formula & symmetry & functional & computed direct gap Eg^dir [eV] \\
\hline
SnGeTeSe & Pmc2₁ & optB86b-vdW & 0.44 \\